Calculated properties

- initially bare anatase TiO2(001) after replacing 3.1 O per nm² with S, lateral cell area of 1.28 nm²: HSE06//r2SCAN+rVV10 (remark: the starting surface has a lower form) shift of the vacuum level from the unmodified surface, relative to the potential deep in the slab 1.20 eV